Q: What does r²SCAN on HSE06 geometries give for the lanthanum-oxygen pair (La_Al–O_i) in α-Al2O3 (charge state -1, total spin 1/2, approximate point group C1) (remark: this charge is never the stable one)?
A: The net spin on all the Al atoms is -0.02 electrons, the net spin on all the La atoms is 0.01 electrons and the net spin on all the O atoms is 1.01 electrons.